First-principles data

gas-phase reaction Bi(nPr)Cl2 → BiCl2 + nPr by ωB97M-V//PBE0-D3(BJ) (remark: not checked against measurements) => bond dissociation enthalpy at 298 K 200.1 kJ/mol, Gibbs energy of reaction at 298 K and 1 bar 145 kJ/mol, Gibbs energy of reaction at 500 K and 1 bar 106 kJ/mol, Gibbs energy of reaction at 700 K and 1 bar 67 kJ/mol
gas-phase DEA channel (LiI)2 + e⁻ → LiI⁻ + LiI by r2SCAN-D4//ωB97X-D3(BJ) (remark: not checked against measurements) => thermochemical threshold energy at 0 K 1.08 eV
α-quartz O2Si, Mg incorporated on the Si sublattice complexed with an O vacancy (Mg_Si–V_O), charge 0, atom: O with 1 Si at 1.55 Å and 1 Mg at 1.82 Å, 1.8 Å from the defect by DFT-r2SCAN => Bader charge of O (ground state) -1.59 e, change in the Bader charge of O (from the perfect crystal) 0.03 e
incorporated water (one molecule, as H2O or two hydroxyls) in low-density InGaZnO4 glass (ρ = 5.24 g·cm⁻³), Fermi level at the conduction band minimum, against water vapour by HISS (remark: a learned potential made the glass; not checked against measurements, and a related check on crystals missed; without dispersion) => standard deviation over sites beside voids of the formation energy (charge 0, as two hydroxyls) 0.21 eV, standard deviation over sites beside voids of the formation energy (charge 0, as a whole molecule) 0.24 eV
aqueous cleavage of the Hf-O bond of Hf(OH)3-OTi(OH)3 (a cluster model of doped or mixed HfO2) by HCl, 3 further explicit waters, etchant at 1 mol/L, its parts already together, a path on which the metal first binds the new group by ωB97M-V/SMD//B3LYP-D4 (remark: this method missed its lab check; includes the metal's uptake of water; the metal may hold too few waters; forms with a further bridge, which can be much lower, were left out) => Gibbs energy of the product complex relative to the separated reactants (25 °C) -44.3 kJ/mol
(10-12) TB in TaN (WC structure) by PBEsol + spin-orbit coupling + Landauer transport (remark: the same calculation in r2SCAN missed its lab check on pure metals' clean boundaries; sensitive to the cell, as the crystal has few channels; may not be converged) => specific resistance 384 fΩ m², mean electron reflection probability 85.6 %, Landauer conductance per area 0.002229 ×10¹⁵ S/m²
gaseous VF3 by PBE0-D3(BJ) => dipole moment 0.73 D, HOMO energy -8.04 eV, theoretical HOMO-LUMO gap 4.59 eV, zero-point energy 15.5 kJ/mol, standard entropy at 298 K 311 J/(mol K), harmonic wavenumber of the strongest infrared band 677 cm-1
the gas-phase dissociative electron attachment e⁻ + Ti(CH2SiMe3)Cl3 → TiCl3⁻ + CH2SiMe3 by PBE0-D3(BJ)//ωB97X-D3(BJ) (remark: not checked against measurements) => thermochemical threshold energy at 0 K 0.32 eV
zinc-blende InP by DFT-r2SCAN => on-site force constant of In (in any direction) 9.1 eV/Å²
Be-Ti co-doped wurtzite GaN with 12.5% Be and 12.5% Ti on the cation sites, stress-free, one quasi-random Ga36Be6Ti6N48 cell, single domain by DFT-HSE06 (remark: not checked against measurements) => piezoelectric constant e33 0.97 C/m², piezoelectric constant e31 -0.33 C/m², piezoelectric constant e15 -0.16 C/m², piezoelectric constant e31,f of a clamped film -0.65 C/m²
gas-phase dissociative ionization e⁻ + Sc(MeCp) → Sc + MeCp⁺ + 2 e⁻ by ωB97M-V//ωB97X-D3(BJ) (remark: not checked against measurements; a ground state's spin is unsure) => thermochemical threshold energy at 0 K 11.31 eV
Si3N4 (amorphous), reaction Si-N + H2 → Si-H + H-N of one molecule with one Si-N bond, at one 1.66 Å bond picked for a low transition state and for a low product, with the attacked Si bonded to 4 N, and the leaving N to 2 Si at an angle of 113° to the bond by r2SCAN+rVV10 (remark: a learned potential made the glass; the attacked bond doesn't fully break) => zero-point correction to the transition-state energy (relative to the free gas and the empty glass) 0.14 eV, zero-point correction to the reaction energy (from the free gas and the empty glass) 0.26 eV
hydroxylated m-ZrO2(-111) surface (4.5 bridging OH/nm²), dichlorobis(cyclopentadienyl)hafnium adsorbed, 1.33 nm² cell by transition-state theory on r2SCAN+rVV10 (remark: not checked against measurements; includes a rearrangement of the surface) => Arrhenius activation energy of molecular desorption (250 °C) 1.50 eV, log10 of the prefactor of molecular desorption in s⁻¹ (250 °C) 18.2, log10 of the rate constant of molecular desorption in s⁻¹ (150 °C) 0.3, log10 of the rate constant of molecular desorption in s⁻¹ (250 °C) 3.8, log10 of the rate constant of molecular desorption in s⁻¹ (350 °C) 6.1, log10 of the rate constant of molecular desorption in s⁻¹ (450 °C) 7.7
appearance of I⁺ from gaseous TaCl4I under electron impact (co-products: TaCl4 + 2 e⁻) by B2GP-PLYP-D3(BJ)//ωB97X-D3(BJ) (remark: not checked against measurements; includes a large, rough spin-orbit shift) => thermochemical threshold energy at 0 K 12.67 eV
Hhfac adsorbed on Cu(111), Hhfac: hexafluoroacetylacetone (enol) by detailed balance with unit sticking on optB88-vdW//rev-vdW-DF2 (remark: the same calculation in rev-vdW-DF2 missed its lab check on binding energies) => log10 of the desorption rate constant in s⁻¹ (200 °C) 10.8, log10 of the desorption rate constant in s⁻¹ (300 °C) 11.9, log10 of the desorption rate constant in s⁻¹ (400 °C) 12.6
amorphous gallium zinc oxide with an atomic Ga:Zn ratio of 1:1, O atom (bonded to 2 Ga and 1 Zn; 3.59 Å from the defect) at interstitial H (charge +1; as a hydroxyl; nearest metals Ga at 2.3 Å, Zn at 2.3 Å, Ga at 2.4 Å, Ga at 2.6 Å and Zn at 2.8 Å) by DFT-r2SCAN (remark: not checked against measurements; a learned potential made the glass; without the cell's charged background, about 0.2 eV higher per unit of positive charge; with the core hole its sign may differ) => initial-state O 1s binding-energy shift (relative to its element's mean in the defect-free film) 0.41 eV, initial-state O 1s binding-energy shift (relative to the same atom without the defect) 0.13 eV
hexagonal Ti (P63/mmc), mode I cleavage on (0001), cut between atomic planes 2.32 Å apart by RPBE on rescaled r2SCAN geometries (remark: not checked against measurements; in r2SCAN the structure is unstable, or nearly so, even before it's strained) => relaxed work of separation (both faces together, in the 1×1 cell) 3.61 J/m², rigid work of separation (both faces together, unrelaxed) 3.75 J/m², peak traction (in rigid separation, estimated at r2SCAN's peak opening) 20.2 GPa
short-circuited Ru(0001)/wurtzite AlN(0001)/Ru(0001) capacitor, 10 cation planes thick, hcp Ru strained to fit the film, abrupt single-domain model, planes counted from the interface that the polarization points away from by r2SCAN+rVV10 (remark: not checked against measurements) => out-of-plane polar cation-anion offset in cation plane 1 0.57 Å, out-of-plane polar cation-anion offset in cation plane 2 0.59 Å, out-of-plane polar cation-anion offset in cation plane 3 0.59 Å, out-of-plane polar cation-anion offset in cation plane 4 0.59 Å, out-of-plane polar cation-anion offset in cation plane 5 0.59 Å, out-of-plane polar cation-anion offset in cation plane 6 0.59 Å
C2H4(ads) on clean Ru(0001), coverage 0.99 per nm², intact by rev-vdW-DF2 (remark: the same calculation in r2SCAN+rVV10 missed its lab check) => adsorption energy (negative if bound) -1.45 eV
amorphous In-Ga-Zn-O (In:Ga:Zn = 10:1:1), In atom (with a share of the trapped electrons; neighbours O at 2.09, 2.10 and 2.17 Å; nearest metal In at 3.01 Å; 1.44 Å from the defect) at an O vacancy (charge 0; the missing O was bonded to 3 In; nearest metals In at 1.4 Å, In at 2.1 Å, In at 2.2 Å, In at 3.2 Å and In at 3.6 Å) by DFT-r2SCAN (remark: a learned potential made the glass) => gain of s electrons in the atom's sphere (relative to the same atom without the defect) 0.14
gas-phase protolysis Pt(MeCp)(CH3)3 + CH3CH(CH3)OH → Pt(CH3CH(CH3)O)(MeCp)(CH3)2 + CH4 by r2SCAN-D4//ωB97X-D3(BJ) (remark: the same calculation in ωB97M-V missed its lab check on activation energies) => activation enthalpy at 298 K (from separated reactants, singlet path) 147.6 kJ/mol
amorphous In-Ga-Zn-O (In:Ga:Zn = 2:2:1), O atom (bonded to 2 In, 1 Ga and 1 Zn at 1.90 to 2.63 Å), defect-free, quenched sample 6 by DFT-r2SCAN (remark: such values missed their lab check; a learned potential made the glass) => quadrupole coupling C_Q of ¹⁷O 4.16 MHz, field-gradient asymmetry η 0.67
Zr_W defect in a free-standing 2H-WS2 monolayer by rev-vdW-DF2 => most stable charge with Fermi level in mid gap -1 e
a stack of SiO2 on Si3N4 (model 2), interface 1 by DFT-r2SCAN (remark: one small model of the interface; the same calculation in HSE06 missed its lab check) => valence band offset (VBM of amorphous Si3N4 less that of amorphous SiO2) 2.51 eV, conduction band offset (CBM of amorphous SiO2 less that of amorphous Si3N4) 0.30 eV
CH2NH adsorbate on Mo(110) by optB88-vdW//rev-vdW-DF2 (remark: the same calculation in rev-vdW-DF2 missed its lab check on binding energies) => harmonic free energy of adsorption at 10 Pa (200 °C) -1.28 eV, harmonic free energy of adsorption at 10 Pa (300 °C) -1.01 eV, harmonic free energy of adsorption at 10 Pa (400 °C) -0.74 eV
single Ta atom adsorbed on Al(111) by transition-state theory on PBEsol (remark: the same calculation in r2SCAN+rVV10 missed its lab check on barriers; the search for paths was incomplete; a saddle lies slightly off the traced path; the prefactor is assumed, and may be tenfold off; only a scale, as the barrier is under 3 kT) => rate per path of hopping in the easiest direction (250 °C) 1.2e+12 s⁻¹, rate per path of hopping in the easiest direction (400 °C) 2.6e+12 s⁻¹
reaction Rh(acac)3* + O* → Rh(CH3C(O)CHC(CH2)O)(acac)2* + OH* on Rh(111) precovered with 5.1 O per nm², 1.57 nm² cell, acac: acetylacetonate by RPBE//rev-vdW-DF2 => activation barrier from the separately adsorbed reactants 1.18 eV
the aqueous cleavage of the Si-N bond of SiH(OH)2-NHSiH3 (a cluster model of silicon nitride) by HF with H3O⁺, 3 further explicit waters, etchant at 1 mol/L, its parts already together, associative path by PBE0-D3(BJ)/SMD//B3LYP-D4 (remark: this method missed its lab check) => Gibbs energy of the reactant complex relative to the separated reactants (25 °C) 16.3 kJ/mol, Gibbs energy of the first transition state relative to the separated reactants (Si-F forms and H transfer, 25 °C) 28.5 kJ/mol, Gibbs energy of the intermediate relative to the separated reactants (adduct, 25 °C) -25.4 kJ/mol, Gibbs energy of the second transition state relative to the separated reactants (Si-N breaks, 25 °C) -15.5 kJ/mol, Gibbs energy of the product complex relative to the separated reactants (25 °C) -64.6 kJ/mol
gaseous MoFCl4, name: tetrachlorofluoromolybdenum by CCSD(T)//ωB97X-D3(BJ) (remark: not checked against measurements) => adiabatic ionization energy 9.27 eV, vertical electron affinity 3.70 eV, adiabatic electron affinity 4.08 eV, anion vertical detachment energy 4.26 eV
tellurium–bismuth neutral-atom pair in isolation, lowest electronic state found, relative to the separate atoms by scalar-relativistic Hartree-Fock (remark: not checked against measurements; lacks spin-orbit coupling, which matters here) => interaction energy (1.2 Å apart) 166.7 eV, interaction energy (1.3 Å apart) 111.3 eV, interaction energy (1.4 Å apart) 75.35 eV, interaction energy (1.5 Å apart) 51.45 eV, interaction energy (1.6 Å apart) 35.16 eV, interaction energy (1.8 Å apart) 15.95 eV
amorphous In-Zn oxide (In:Zn = 1:3), Zn atom (bonded to 4 O; 3.92 Å from the defect) at an O vacancy (charge 0; the missing O was bonded to 1 In and 3 Zn; nearest metals Zn at 1.6 Å, Zn at 1.8 Å, In at 1.9 Å, Zn at 3.1 Å and Zn at 3.2 Å) by DFT-r2SCAN (remark: such values missed their lab check; a learned potential made the glass; it may ionize in a larger cell) => quadrupole coupling C_Q of ⁶⁷Zn 27.6 MHz, field-gradient asymmetry η 0.42
sapphire (Al2O3), C incorporated on the Al sublattice (C_Al), charge +2, spin 1/2, about C1 symmetry, nucleus: Al with 6 O at 1.83 to 1.97 Å, 1.86 Å from the atom with the most spin by DD-PBE0 on HSE06 geometries => quadrupole coupling eQVzz/h of ²⁷Al -2.05 MHz, net spin on the atom (in its Voronoi cell) -0.009 electrons